Calculated properties

- thermal ALD of Ni on Ni(111) from NiCl2, then B2H6, doses: 10 Pa for 2 s then 100 Pa for 10 s, with 5 s purges: a mean-field microkinetic model on optB88-vdW//rev-vdW-DF2 (worse than guessing on published processes) (remark: this model missed its lab check; growth may be false or begin too cold, as the functionals may put it too far downhill; saturation is unsure, as dense layers rebuild the surface; unlimited, CVD-like growth from an endless supply of gas) net Ni gain per ALD cycle at a substrate temperature of 400 °C 41 atoms/nm²